Calculated properties

| formula | functional | remark | Ea relative to separately adsorbed reactants [eV] |
|---|---|---|---|
| reaction Ru(MeCp)2* + O* → Ru(MeCp)* + cyclo[C(CH3)(O)CHCHCHCH]* on Ru(0001) | optB88-vdW//rev-vdW-DF2 | the same calculation in rev-vdW-DF2 missed its lab check; only an estimate, as no saddle converged | 0.74 |